DFT results

GdB2 (space group P6/mmm), (10-11) surface, ending in B over Gd / DFT (r2SCAN) / vacuum work function 2.98 eV
Sc2Y2O (1 1 0) (space group P4/mmm), a half-occupied layer of Sc2O termination above 2 Y / DFT (r2SCAN) / vacuum work function 2.74 eV
Al3In2Ba3 (10-11) (space group P63/mmc), BaAl termination above Ba / DFT (r2SCAN) / vacuum work function 1.97 eV
Au4MgY (0 0 1) (space group C2/m), Au termination above Au and Y / DFT (r2SCAN) / vacuum work function 4.54 eV
CoW3B3 (1 3 0) (space group Cmcm), 2 B termination above W2B / DFT (r2SCAN) / vacuum work function 4.88 eV
In3TeSe3 (11-23) (space group R-3), 2 Se termination above Se / r2SCAN+rVV10 / vacuum work function 5.18 eV
ScV2Al20 (space group Fd-3m), (111) surface, ending in 3 Al over VAl3 / DFT (r2SCAN) / vacuum work function 4.35 eV
In3Ir2TiHf2 (0 1 0) (space group Amm2), In termination above Ir / DFT (r2SCAN) / vacuum work function 4.52 eV
Mg23La6C (1 1 0) (space group Fm-3m), a half-occupied layer of Mg termination above 2 La / DFT (r2SCAN) / vacuum work function 3.30 eV
CuRhMg4 (1 1 0) (space group I422), a half-occupied layer of Mg termination above Mg / DFT (r2SCAN) / vacuum work function 3.51 eV
Co3Si (10-10) (space group P63/mmc), CoSi termination above 2 Co / DFT (r2SCAN) / vacuum work function 4.73 eV
Zn3Ag2Y (0001) (space group P6/mmm), 3 Zn termination above YAg2 / DFT (r2SCAN) / vacuum work function 4.68 eV
Sc5SbSe5 (0 0 1) (space group C2/m), Se termination above Sc and Se / DFT (r2SCAN) / vacuum work function 4.83 eV
V3TiO9 (1 1 0) (space group C2/c), V termination above O / DFT (r2SCAN) / vacuum work function 5.39 eV
In8IrSr2 (1 0 0) (space group P4/mmm), 5 In termination above Sr2IrIn3 / DFT (r2SCAN) / vacuum work function 4.14 eV
Ho2SbO2 (space group I4/mmm), (101) surface, ending in half a plane of Sb over O / DFT (r2SCAN) / vacuum work function 4.14 eV